Crystal & Symmetry & System & Method & Calculated smallest direct gap [eV] \\
\hline
orthorhombic CsHO & Cmc2$_{1}$ & +1.5% biaxial strain in the (001) plane & evGW0@r2SCAN & 6.431 \\